ordered Mg0.125Zn0.875O in I-4m2 by PBEsol => median energy of optical transitions 6.766 eV
Ag2CuVTe4 in P-42m by BEEF-vdW => median energy of optical transitions 2.700 eV
ZrTeSe4 in P2/m, Hf atom occupying a Zr lattice site (Hf(Zr)), substitution level 1/4 by LDA => median energy of optical transitions 2.289 eV
Ga4C3 in C2/m by HSE06 => median energy of optical transitions 5.774 eV
Bi2OS2 in Cmc2_1 by TASK => median energy of optical transitions 4.868 eV
Ag3TeS3F in R3m by HSE06 => median energy of optical transitions 6.590 eV
ordered Cs0.5K0.5AsF4 in C2 by HSE06 => median energy of optical transitions 13.36 eV
CsNa2CuO2 in Fmmm by MS1 => median energy of optical transitions 6.165 eV
La2Cu2SO3 in R-3m by PBEsol0 => median energy of optical transitions 8.087 eV
Zr2TiS3Se3 in R3 by HSE06+D3 => median energy of optical transitions 3.931 eV
LiTiIrSn in F-43m by r2SCAN => median energy of optical transitions 3.405 eV
SiN in Pnnm by PBEsol => median energy of optical transitions 7.364 eV